First-principles data

1. (C2H6O)2(Br2) in C2: r²SCAN+D4 computed energy gap 2.57 eV
2. rhombohedral lithium zirconium chloride in No. 148: HSE06 hybrid DFT computed energy gap 4.83 eV